DFT results

Sr2BiTaO6 in R-3 (+3% biaxial strain in the (0001) plane, other dimensions held) was studied in PBEsol, where its mean NN distance equals 2.166 Å, its minimum distance from Ta to its nearest neighbors equals 2.018 Å and its maximum first-shell Ta–neighbour separation r_max equals 2.018 Å.
Within PBEsol, GaInPAs in R3m, #160 (ε_biax = +1% in the (0001) plane, all other strains zero) is found to have a mean NN distance of 2.482 Å, a minimum distance from In to its nearest neighbors of 2.553 Å and a maximum first-shell In–neighbour separation r_max of 2.579 Å.
CuNiCo₁₀ in P3m1, #156 (ε_biax = +1.6% in the (0001) plane, all other strains zero) was studied in PBE, where its mean NN distance equals 2.478 Å, its minimum distance from Ni to its nearest neighbors equals 2.510 Å and its maximum first-shell Ni–neighbour separation r_max equals 2.542 Å.
Within PBEsol, Au5Ag6Al3 in P3m1 (on the lattice of Au5Ag6In3) is found to have a mean NN distance of 2.843 Å and a mean distance d_avg of the 12 nearest atoms from the Al site of 2.892 Å.